Relaxed structures from a DFT study of the Ti vacancy at the top of the slip by 1/3[-12-10] on (10-10) in Ti (P63/mmc)

They can include metastable forms and reference structures, such as a clean host or a free molecule. Learned potentials proposed many of the starting structures, and made any amorphous part.

A guest at one site (Ti143, net moment 0.4 μB), relaxed in r2SCAN with the slip held:
143
Lattice="5.8718 -9.2776 0 5.8718 9.2776 0 0.4404 0 23.0666" pbc="T T T"
Ti 5.872 -5.796 0.795
Ti 2.936 -1.159 0.792
Ti 5.872 -1.162 0.792
Ti 8.808 -1.156 0.795
Ti 2.936 3.479 0.792
Ti 5.872 3.481 0.792
Ti 8.808 3.475 0.795
Ti 5.872 8.115 0.795
Ti 4.403 -3.485 1.67
Ti 7.341 -3.476 1.671
Ti 1.466 1.16 1.665
Ti 4.405 1.16 1.661
Ti 7.339 1.16 1.67
Ti 10.278 1.16 1.672
Ti 4.403 5.804 1.67
Ti 7.341 5.796 1.671
Ti 7.337 -5.798 3.342
Ti 1.465 -1.16 3.342
Ti 4.407 -1.164 3.335
Ti 4.407 3.484 3.335
Ti 4.404 -5.802 3.357
Ti 7.34 -1.16 3.352
Ti 10.276 -1.156 3.357
Ti 7.34 3.479 3.352
Ti 5.878 -8.118 4.24
Ti 2.936 -3.487 4.238
Ti 5.872 -3.485 4.244
Ti 8.808 -3.472 4.238
Ti 2.941 1.16 4.221
Ti 5.863 1.16 4.228
Ti 8.805 1.16 4.238
Ti 5.872 5.804 4.244
Ti 5.875 -5.801 5.906
Ti 2.937 -1.17 5.866
Ti 5.868 -1.151 5.882
Ti 8.808 -1.15 5.905
Ti 2.937 3.489 5.866
Ti 5.868 3.47 5.882
Ti 8.808 3.469 5.905
Ti 5.875 8.12 5.906
Ti 4.404 -3.483 6.809
Ti 7.338 -3.497 6.809
Ti 1.516 1.16 6.775
Ti 4.343 1.16 6.806
Ti 7.323 1.16 6.794
Ti 10.31 1.16 6.8
Ti 4.404 5.802 6.809
Ti 7.338 5.816 6.809
Ti 7.402 -5.898 8.407
Ti 4.399 -5.811 8.418
Ti 7.303 -1.19 8.387
Ti 1.53 -1.06 8.407
Ti 4.384 -1.12 8.371
Ti 10.271 -1.147 8.418
Ti 4.384 3.439 8.371
Ti 7.303 3.51 8.387
Ti 8.773 1.16 9.318
Ti 2.936 -3.472 9.366
Ti 5.868 -3.507 9.377
Ti 8.807 -3.486 9.366
Ti 5.914 1.16 9.353
Ti 5.868 5.826 9.377
Ti 5.872 -8.118 9.458
Ti 3.142 1.16 9.956
Ti 7.71 -5.662 11.044
Ti 1.838 -1.296 11.044
Ti 4.865 -1.135 10.997
Ti 4.865 3.455 10.997
Ti 4.888 -5.81 11.095
Ti 7.787 -1.099 11.058
Ti 10.76 -1.148 11.095
Ti 7.787 3.418 11.058
Ti 6.317 -3.436 12.044
Ti 9.34 1.16 12.005
Ti 6.317 5.755 12.044
Ti 6.496 -8.118 12.114
Ti 9.271 -3.566 12.082
Ti 3.399 -3.392 12.082
Ti 6.214 1.16 12.068
Ti 3.381 -0.925 13.456
Ti 3.381 3.244 13.456
Ti 6.312 -5.774 13.643
Ti 6.309 -1.175 13.637
Ti 9.248 -1.19 13.62
Ti 6.309 3.494 13.637
Ti 9.248 3.51 13.62
Ti 6.312 8.093 13.643
Ti 7.817 -3.521 14.535
Ti 4.797 -3.443 14.543
Ti 7.796 1.16 14.478
Ti 10.717 1.16 14.509
Ti 4.797 5.763 14.543
Ti 7.817 5.841 14.535
Ti 1.849 1.16 14.58
Ti 4.908 1.16 14.561
Ti 4.85 -5.803 16.18
Ti 7.805 -5.793 16.188
Ti 1.933 -1.165 16.188
Ti 4.814 -1.158 16.18
Ti 7.78 -1.15 16.165
Ti 10.721 -1.155 16.18
Ti 4.814 3.477 16.18
Ti 7.78 3.47 16.165
Ti 6.311 -3.474 17.043
Ti 6.311 5.793 17.043
Ti 6.32 -8.118 17.089
Ti 3.373 -3.498 17.097
Ti 9.245 -3.46 17.097
Ti 3.38 1.16 17.063
Ti 6.309 1.16 17.075
Ti 9.249 1.16 17.062
Ti 6.31 -5.788 18.743
Ti 3.377 -1.15 18.749
Ti 6.315 -1.166 18.74
Ti 3.377 3.47 18.749
Ti 6.315 3.486 18.74
Ti 6.31 8.107 18.743
Ti 9.246 -1.151 18.753
Ti 9.246 3.471 18.753
Ti 4.839 -3.477 19.625
Ti 7.784 -3.481 19.626
Ti 1.898 1.16 19.629
Ti 4.855 1.16 19.626
Ti 7.775 1.16 19.619
Ti 10.722 1.16 19.62
Ti 4.839 5.797 19.625
Ti 7.784 5.801 19.626
Ti 4.846 -5.799 21.306
Ti 7.78 -5.798 21.307
Ti 1.908 -1.161 21.307
Ti 4.845 -1.16 21.305
Ti 7.778 -1.159 21.306
Ti 10.718 -1.159 21.306
Ti 4.845 3.48 21.305
Ti 7.778 3.479 21.306
Ti 6.312 -8.118 22.182
Ti 3.376 -3.482 22.18
Ti 6.312 -3.48 22.174
Ti 9.248 -3.476 22.18
Ti 3.376 1.16 22.169
Ti 6.313 1.16 22.179
Ti 9.248 1.16 22.172
Ti 6.312 5.799 22.174

A guest at one site (Ti143, net moment 1.6 μB), relaxed in r2SCAN with the slip held:
143
Lattice="5.8718 -9.2776 0 5.8718 9.2776 0 0.4404 0 23.0666" pbc="T T T"
Ti 5.862 -5.799 0.786
Ti 2.93 -1.157 0.779
Ti 5.878 -1.163 0.786
Ti 8.802 -1.162 0.779
Ti 2.945 3.479 0.781
Ti 5.867 3.479 0.787
Ti 8.812 3.479 0.784
Ti 5.878 8.121 0.786
Ti 4.399 -3.471 1.663
Ti 7.343 -3.493 1.663
Ti 4.403 1.15 1.661
Ti 1.471 1.174 1.663
Ti 7.342 1.165 1.653
Ti 10.271 1.152 1.663
Ti 4.403 5.808 1.661
Ti 7.342 5.794 1.653
Ti 4.404 -5.799 3.321
Ti 1.473 -1.172 3.311
Ti 7.345 -1.148 3.311
Ti 4.399 3.479 3.313
Ti 7.341 3.479 3.339
Ti 7.341 -5.799 3.362
Ti 4.399 -1.162 3.355
Ti 10.271 -1.158 3.355
Ti 5.89 -8.115 4.218
Ti 2.938 -3.481 4.237
Ti 5.89 -3.482 4.218
Ti 8.793 -3.486 4.233
Ti 2.921 1.167 4.233
Ti 5.866 1.157 4.217
Ti 8.81 1.162 4.237
Ti 5.866 5.801 4.217
Ti 5.799 -5.799 5.842
Ti 5.907 -1.204 5.853
Ti 8.775 -1.208 5.875
Ti 2.903 -1.111 5.875
Ti 3.009 3.479 5.882
Ti 5.872 3.479 5.857
Ti 8.803 3.479 5.904
Ti 5.907 8.162 5.853
Ti 4.404 -3.464 6.78
Ti 4.435 1.129 6.788
Ti 7.328 1.126 6.765
Ti 10.276 1.145 6.78
Ti 4.435 5.83 6.788
Ti 7.328 5.832 6.765
Ti 7.32 -3.689 6.905
Ti 1.448 1.37 6.905
Ti 7.321 -1.249 8.289
Ti 1.45 -1.07 8.289
Ti 4.347 3.479 8.324
Ti 7.298 3.479 8.311
Ti 4.527 -5.799 8.356
Ti 4.41 -1.189 8.4
Ti 10.282 -1.131 8.4
Ti 2.915 -3.529 9.31
Ti 8.844 -3.397 9.314
Ti 2.972 1.077 9.314
Ti 8.786 1.209 9.31
Ti 5.846 -8.122 9.437
Ti 5.846 -3.475 9.437
Ti 5.883 1.176 9.422
Ti 5.883 5.782 9.422
Ti 7.651 -5.799 10.547
Ti 7.784 -1.178 10.962
Ti 1.913 -1.142 10.962
Ti 4.891 3.479 11.025
Ti 7.792 3.479 10.962
Ti 4.823 -5.799 11.094
Ti 4.886 -1.157 11.072
Ti 10.758 -1.162 11.072
Ti 3.372 -3.461 12
Ti 9.207 -3.543 11.974
Ti 9.243 1.142 12
Ti 3.335 1.223 11.974
Ti 6.346 -8.08 12.055
Ti 6.346 -3.517 12.055
Ti 6.324 1.165 12.067
Ti 6.324 5.793 12.067
Ti 6.37 -5.799 13.617
Ti 6.325 -1.167 13.619
Ti 9.238 -1.175 13.587
Ti 3.367 -1.144 13.587
Ti 3.336 3.479 13.6
Ti 6.308 3.479 13.635
Ti 9.229 3.479 13.597
Ti 6.325 8.125 13.619
Ti 4.843 -3.492 14.51
Ti 7.787 -3.476 14.546
Ti 1.915 1.157 14.546
Ti 4.835 1.161 14.516
Ti 7.784 1.16 14.541
Ti 10.715 1.172 14.51
Ti 4.835 5.798 14.516
Ti 7.784 5.798 14.541
Ti 4.844 -5.799 16.172
Ti 7.785 -5.799 16.187
Ti 1.913 -1.159 16.183
Ti 4.84 -1.161 16.161
Ti 7.785 -1.16 16.183
Ti 10.712 -1.159 16.161
Ti 4.834 3.479 16.169
Ti 7.785 3.479 16.185
Ti 6.308 -8.119 17.064
Ti 3.38 -3.479 17.067
Ti 6.308 -3.478 17.064
Ti 9.252 -3.478 17.076
Ti 3.381 1.158 17.076
Ti 6.309 1.161 17.059
Ti 9.251 1.16 17.067
Ti 6.309 5.798 17.059
Ti 6.31 -5.799 18.742
Ti 3.378 -1.162 18.744
Ti 6.311 -1.159 18.738
Ti 9.25 -1.158 18.744
Ti 3.379 3.479 18.747
Ti 6.308 3.479 18.74
Ti 9.251 3.479 18.743
Ti 6.311 8.117 18.738
Ti 4.845 -3.478 19.618
Ti 7.779 -3.48 19.616
Ti 1.908 1.161 19.616
Ti 4.845 1.157 19.619
Ti 7.779 1.162 19.614
Ti 10.717 1.159 19.618
Ti 4.845 5.801 19.619
Ti 7.779 5.796 19.614
Ti 4.846 -5.799 21.298
Ti 7.779 -5.799 21.306
Ti 1.907 -1.162 21.295
Ti 4.845 -1.16 21.304
Ti 7.779 -1.157 21.295
Ti 10.717 -1.159 21.304
Ti 4.845 3.479 21.297
Ti 7.779 3.479 21.302
Ti 6.313 -8.118 22.172
Ti 3.378 -3.48 22.167
Ti 6.313 -3.479 22.172
Ti 9.247 -3.479 22.168
Ti 3.375 1.16 22.168
Ti 6.311 1.159 22.17
Ti 9.25 1.16 22.167
Ti 6.311 5.799 22.17

A guest at one site (Ti143, net moment 0.6 μB), relaxed in r2SCAN with the slip held:
143
Lattice="5.8718 -9.2776 0 5.8718 9.2776 0 0.4404 0 23.0666" pbc="T T T"
Ti 5.869 -5.805 0.774
Ti 2.94 -1.157 0.77
Ti 5.875 -1.164 0.783
Ti 8.803 -1.164 0.782
Ti 2.94 3.477 0.77
Ti 5.875 3.483 0.783
Ti 8.803 3.484 0.782
Ti 5.869 8.124 0.774
Ti 4.409 1.16 1.648
Ti 10.266 1.16 1.648
Ti 4.404 -3.481 1.653
Ti 7.34 -3.486 1.65
Ti 1.473 1.16 1.664
Ti 7.34 1.16 1.652
Ti 4.404 5.8 1.653
Ti 7.34 5.805 1.65
Ti 4.409 -5.803 3.324
Ti 7.343 -5.781 3.332
Ti 1.471 -1.178 3.332
Ti 4.395 -1.157 3.319
Ti 10.281 -1.155 3.324
Ti 7.34 -1.147 3.325
Ti 4.395 3.476 3.319
Ti 7.34 3.467 3.325
Ti 5.907 -8.118 4.168
Ti 2.94 -3.476 4.219
Ti 5.867 -3.487 4.215
Ti 8.812 -3.483 4.219
Ti 2.904 1.16 4.184
Ti 5.844 1.16 4.227
Ti 8.832 1.16 4.237
Ti 5.867 5.806 4.215
Ti 5.872 -1.169 5.842
Ti 5.872 3.489 5.842
Ti 5.864 -5.857 5.853
Ti 8.801 -1.166 5.857
Ti 2.951 -1.126 5.859
Ti 2.951 3.445 5.859
Ti 8.801 3.486 5.857
Ti 5.864 8.176 5.853
Ti 7.324 -3.575 6.755
Ti 4.416 -3.485 6.76
Ti 7.326 1.16 6.767
Ti 4.416 5.804 6.76
Ti 7.324 5.894 6.755
Ti 4.43 1.16 6.863
Ti 10.271 1.16 6.851
Ti 7.334 -5.867 8.291
Ti 7.331 -1.181 8.287
Ti 1.463 -1.091 8.291
Ti 7.331 3.5 8.287
Ti 4.387 -5.778 8.38
Ti 4.436 -1.175 8.373
Ti 10.258 -1.181 8.38
Ti 4.436 3.495 8.373
Ti 8.766 -3.51 9.308
Ti 2.894 -3.448 9.308
Ti 2.988 1.16 9.346
Ti 8.788 1.16 9.325
Ti 5.799 -8.118 9.382
Ti 5.917 -3.515 9.434
Ti 5.906 1.16 9.443
Ti 5.917 5.834 9.434
Ti 7.768 -5.813 10.911
Ti 7.749 -1.172 10.931
Ti 1.896 -1.145 10.911
Ti 7.749 3.491 10.931
Ti 4.864 -5.809 11.066
Ti 4.867 -1.163 11.062
Ti 10.736 -1.149 11.066
Ti 4.867 3.483 11.062
Ti 6.338 -8.118 12.045
Ti 3.362 -3.476 11.996
Ti 9.234 -3.482 11.996
Ti 3.373 1.16 12.035
Ti 9.217 1.16 12.013
Ti 6.327 -3.488 12.082
Ti 6.322 1.16 12.089
Ti 6.327 5.807 12.082
Ti 6.332 -5.809 13.625
Ti 3.363 -1.165 13.604
Ti 6.324 -1.162 13.628
Ti 9.23 -1.163 13.597
Ti 3.363 3.484 13.604
Ti 6.324 3.482 13.628
Ti 9.23 3.482 13.597
Ti 6.332 8.128 13.625
Ti 4.842 -3.483 14.529
Ti 4.84 1.16 14.542
Ti 10.709 1.16 14.517
Ti 4.842 5.802 14.529
Ti 7.782 -3.481 14.553
Ti 1.916 1.16 14.553
Ti 7.784 1.16 14.558
Ti 7.782 5.8 14.553
Ti 4.84 -5.802 16.171
Ti 7.785 -5.799 16.19
Ti 1.913 -1.16 16.19
Ti 4.841 -1.163 16.176
Ti 7.783 -1.161 16.19
Ti 10.712 -1.156 16.171
Ti 4.841 3.482 16.176
Ti 7.783 3.48 16.19
Ti 6.308 -8.118 17.063
Ti 3.38 -3.48 17.075
Ti 6.309 -3.481 17.069
Ti 9.252 -3.478 17.075
Ti 3.38 1.16 17.081
Ti 6.309 1.16 17.07
Ti 9.251 1.16 17.077
Ti 6.309 5.8 17.069
Ti 6.309 -5.801 18.743
Ti 3.379 -1.161 18.748
Ti 6.311 -1.161 18.745
Ti 9.25 -1.161 18.748
Ti 3.379 3.48 18.748
Ti 6.311 3.48 18.745
Ti 9.25 3.48 18.748
Ti 6.309 8.12 18.743
Ti 4.846 -3.48 19.62
Ti 7.779 -3.479 19.615
Ti 1.909 1.16 19.617
Ti 4.846 1.16 19.62
Ti 7.78 1.16 19.617
Ti 10.714 1.16 19.619
Ti 4.846 5.799 19.62
Ti 7.779 5.799 19.615
Ti 4.847 -5.8 21.302
Ti 7.779 -5.794 21.299
Ti 1.908 -1.164 21.299
Ti 4.843 -1.159 21.302
Ti 7.779 -1.157 21.298
Ti 10.718 -1.158 21.302
Ti 4.843 3.479 21.302
Ti 7.779 3.477 21.298
Ti 6.318 -8.118 22.162
Ti 3.377 -3.481 22.162
Ti 6.312 -3.478 22.166
Ti 9.248 -3.477 22.162
Ti 3.371 1.16 22.163
Ti 6.311 1.16 22.17
Ti 9.249 1.16 22.169
Ti 6.312 5.797 22.166

A guest at one site (Ti143, net moment 0.1 μB), relaxed in r2SCAN with the slip held:
143
Lattice="5.8718 -9.2776 0 5.8718 9.2776 0 0.4404 0 23.0666" pbc="T T T"
Ti 5.864 -5.799 0.723
Ti 5.879 3.479 0.722
Ti 8.808 -1.265 0.768
Ti 5.872 -1.159 0.799
Ti 2.936 -1.055 0.768
Ti 8.808 3.479 0.776
Ti 5.872 8.118 0.799
Ti 4.396 -3.47 1.626
Ti 7.336 -3.514 1.643
Ti 1.464 1.194 1.643
Ti 4.407 1.195 1.644
Ti 7.348 1.151 1.626
Ti 10.268 1.151 1.626
Ti 4.407 5.763 1.644
Ti 7.348 5.807 1.626
Ti 4.427 -5.799 3.289
Ti 7.384 -5.799 3.337
Ti 1.471 -1.162 3.304
Ti 4.401 -1.163 3.304
Ti 7.343 -1.157 3.304
Ti 10.272 -1.157 3.304
Ti 4.361 3.479 3.338
Ti 7.316 3.479 3.289
Ti 5.882 -8.115 4.19
Ti 2.936 -3.494 4.197
Ti 5.882 -3.482 4.19
Ti 8.807 -3.459 4.192
Ti 2.936 1.14 4.192
Ti 5.862 1.162 4.19
Ti 8.808 1.175 4.197
Ti 5.862 5.796 4.19
Ti 5.869 -5.799 5.833
Ti 2.936 -1.156 5.836
Ti 5.872 -1.16 5.831
Ti 8.808 -1.163 5.836
Ti 2.935 3.479 5.824
Ti 5.874 3.479 5.832
Ti 8.808 3.479 5.831
Ti 5.872 8.118 5.831
Ti 4.401 -3.477 6.761
Ti 7.337 -3.482 6.777
Ti 1.465 1.162 6.777
Ti 4.407 1.162 6.776
Ti 7.342 1.157 6.76
Ti 10.273 1.158 6.761
Ti 4.407 5.796 6.776
Ti 7.342 5.801 6.76
Ti 4.406 -5.799 8.333
Ti 7.341 -5.799 8.338
Ti 1.468 -1.161 8.337
Ti 4.405 -1.161 8.336
Ti 7.34 -1.158 8.337
Ti 10.277 -1.158 8.336
Ti 4.401 3.479 8.336
Ti 7.338 3.479 8.331
Ti 5.871 -8.118 9.38
Ti 2.936 -3.482 9.38
Ti 5.871 -3.479 9.38
Ti 8.808 -3.478 9.383
Ti 2.936 1.158 9.383
Ti 5.872 1.161 9.381
Ti 8.808 1.162 9.38
Ti 5.872 5.797 9.381
Ti 4.845 -5.799 11.004
Ti 7.783 -5.799 11.008
Ti 1.908 -1.161 11.006
Ti 4.844 -1.162 11.005
Ti 7.78 -1.158 11.006
Ti 10.716 -1.158 11.005
Ti 4.844 3.479 11.007
Ti 7.778 3.479 11.002
Ti 3.376 -3.481 12.049
Ti 9.248 1.161 12.049
Ti 6.314 -8.119 12.05
Ti 6.314 -3.478 12.05
Ti 9.249 -3.481 12.052
Ti 3.377 1.161 12.052
Ti 6.311 1.159 12.05
Ti 6.311 5.799 12.05
Ti 6.313 -5.799 13.619
Ti 3.376 -1.159 13.617
Ti 6.312 -1.16 13.622
Ti 9.248 -1.161 13.617
Ti 3.377 3.479 13.626
Ti 6.312 3.479 13.619
Ti 9.248 3.479 13.623
Ti 6.312 8.118 13.622
Ti 4.845 -3.478 14.551
Ti 7.78 -3.481 14.555
Ti 1.908 1.161 14.555
Ti 4.844 1.161 14.556
Ti 7.779 1.159 14.551
Ti 10.717 1.159 14.551
Ti 4.844 5.797 14.556
Ti 7.779 5.8 14.551
Ti 4.849 -5.799 16.19
Ti 7.777 -5.799 16.199
Ti 1.913 -1.16 16.191
Ti 4.84 -1.16 16.191
Ti 7.785 -1.16 16.191
Ti 10.711 -1.16 16.191
Ti 4.848 3.479 16.199
Ti 7.775 3.479 16.19
Ti 6.314 -8.123 17.082
Ti 3.376 -3.482 17.079
Ti 6.314 -3.474 17.082
Ti 9.248 -3.49 17.086
Ti 3.376 1.171 17.086
Ti 6.311 1.154 17.082
Ti 9.248 1.163 17.079
Ti 6.311 5.804 17.082
Ti 3.376 -1.151 18.74
Ti 9.248 -1.168 18.74
Ti 6.316 3.479 18.75
Ti 6.308 -5.799 18.75
Ti 6.312 -1.16 18.77
Ti 3.376 3.479 18.79
Ti 9.248 3.479 18.756
Ti 6.312 8.118 18.77
Ti 4.834 -3.476 19.615
Ti 7.778 -3.486 19.633
Ti 1.907 1.167 19.633
Ti 4.846 1.166 19.633
Ti 7.79 1.156 19.616
Ti 10.706 1.156 19.615
Ti 4.846 5.792 19.633
Ti 7.79 5.802 19.616
Ti 4.852 -5.799 21.305
Ti 7.731 -5.799 21.332
Ti 1.929 -1.154 21.306
Ti 4.823 -1.154 21.306
Ti 7.801 -1.165 21.306
Ti 10.695 -1.165 21.306
Ti 4.893 3.479 21.331
Ti 7.772 3.479 21.305
Ti 6.315 -8.141 22.158
Ti 3.376 -3.471 22.169
Ti 6.315 -3.456 22.158
Ti 9.248 -3.535 22.172
Ti 6.309 1.136 22.157
Ti 3.377 1.216 22.172
Ti 9.248 1.151 22.169
Ti 6.309 5.822 22.157

A guest at one site (Ti143), relaxed in r2SCAN with the slip held:
143
Lattice="5.8718 -9.2776 0 5.8718 9.2776 0 0.4404 0 23.0666" pbc="T T T"
Ti 5.847 3.479 0.745
Ti 8.833 3.479 0.746
Ti 5.916 -5.799 0.798
Ti 2.932 -1.161 0.761
Ti 5.876 -1.159 0.761
Ti 8.804 -1.159 0.761
Ti 2.89 3.479 0.796
Ti 5.876 8.117 0.761
Ti 4.413 -3.482 1.63
Ti 7.34 -3.46 1.635
Ti 1.468 1.141 1.635
Ti 4.395 1.162 1.629
Ti 7.34 1.175 1.636
Ti 10.285 1.162 1.63
Ti 4.395 5.796 1.629
Ti 7.34 5.783 1.636
Ti 4.399 -5.799 3.307
Ti 7.34 -5.799 3.3
Ti 1.468 -1.155 3.31
Ti 4.404 -1.16 3.305
Ti 7.34 -1.165 3.31
Ti 10.276 -1.159 3.305
Ti 4.408 3.479 3.306
Ti 7.34 3.479 3.305
Ti 5.868 -8.114 4.21
Ti 2.933 -3.477 4.193
Ti 5.868 -3.483 4.21
Ti 8.812 -3.483 4.209
Ti 2.94 1.163 4.209
Ti 5.875 1.157 4.193
Ti 8.805 1.157 4.193
Ti 5.875 5.801 4.193
Ti 5.876 -5.799 5.843
Ti 2.937 -1.163 5.838
Ti 5.871 -1.157 5.838
Ti 8.809 -1.156 5.838
Ti 2.932 3.479 5.841
Ti 5.869 3.479 5.831
Ti 8.809 3.479 5.832
Ti 5.871 8.115 5.838
Ti 4.405 -3.48 6.77
Ti 7.34 -3.476 6.772
Ti 1.469 1.156 6.772
Ti 4.403 1.159 6.77
Ti 7.34 1.163 6.77
Ti 10.277 1.161 6.77
Ti 4.403 5.799 6.77
Ti 7.34 5.796 6.77
Ti 4.4 -5.799 8.342
Ti 7.34 -5.799 8.344
Ti 1.469 -1.16 8.341
Ti 4.404 -1.16 8.34
Ti 7.341 -1.159 8.341
Ti 10.276 -1.159 8.34
Ti 4.407 3.479 8.336
Ti 7.338 3.479 8.339
Ti 5.871 -8.116 9.387
Ti 2.934 -3.478 9.383
Ti 5.871 -3.481 9.387
Ti 8.81 -3.481 9.39
Ti 2.938 1.161 9.39
Ti 5.871 1.158 9.383
Ti 8.806 1.159 9.383
Ti 5.871 5.801 9.383
Ti 4.848 -5.799 11.012
Ti 7.782 -5.799 11.018
Ti 1.908 -1.159 11.01
Ti 4.844 -1.159 11.011
Ti 7.78 -1.161 11.01
Ti 10.716 -1.16 11.011
Ti 4.84 3.479 11.004
Ti 7.781 3.479 11.012
Ti 6.313 -8.116 12.056
Ti 3.377 -3.479 12.051
Ti 6.313 -3.481 12.056
Ti 9.248 -3.48 12.059
Ti 3.376 1.161 12.059
Ti 6.311 1.16 12.051
Ti 9.249 1.159 12.051
Ti 6.311 5.798 12.051
Ti 6.31 -5.799 13.633
Ti 3.373 -1.16 13.625
Ti 6.315 -1.16 13.624
Ti 9.245 -1.159 13.625
Ti 3.38 3.479 13.632
Ti 6.307 3.479 13.621
Ti 9.252 3.479 13.623
Ti 6.315 8.118 13.624
Ti 4.845 -3.474 14.555
Ti 7.781 -3.49 14.559
Ti 1.909 1.17 14.559
Ti 4.844 1.154 14.556
Ti 7.78 1.162 14.55
Ti 10.717 1.155 14.555
Ti 4.844 5.804 14.556
Ti 7.78 5.796 14.55
Ti 4.84 -5.799 16.188
Ti 7.781 -5.799 16.229
Ti 1.908 -1.152 16.178
Ti 4.845 -1.16 16.21
Ti 7.78 -1.167 16.178
Ti 10.716 -1.16 16.21
Ti 4.849 3.479 16.188
Ti 7.78 3.479 16.193
Ti 6.31 -8.111 17.088
Ti 3.366 -3.475 17.072
Ti 6.31 -3.486 17.088
Ti 9.25 -3.485 17.089
Ti 3.378 1.166 17.089
Ti 6.322 1.156 17.073
Ti 9.238 1.156 17.072
Ti 6.322 5.802 17.073
Ti 6.261 -5.799 18.778
Ti 3.355 -1.154 18.755
Ti 6.334 -1.166 18.755
Ti 9.227 -1.165 18.755
Ti 3.427 3.479 18.777
Ti 6.304 3.479 18.752
Ti 9.256 3.479 18.751
Ti 6.334 8.124 18.755
Ti 4.846 -3.454 19.614
Ti 7.781 -3.535 19.626
Ti 4.842 1.134 19.614
Ti 10.718 1.135 19.614
Ti 1.909 1.216 19.626
Ti 7.78 1.152 19.625
Ti 4.842 5.824 19.614
Ti 7.78 5.806 19.625
Ti 4.836 -5.799 21.243
Ti 4.852 3.479 21.242
Ti 7.78 -1.263 21.291
Ti 4.844 -1.16 21.325
Ti 10.716 -1.159 21.325
Ti 1.908 -1.056 21.291
Ti 7.78 3.479 21.3
Ti 3.369 -3.47 22.143
Ti 6.319 1.15 22.142
Ti 9.241 1.15 22.143
Ti 6.319 5.808 22.142
Ti 6.312 -8.077 22.158
Ti 6.312 -3.52 22.158
Ti 9.249 -3.519 22.157
Ti 3.377 1.199 22.157
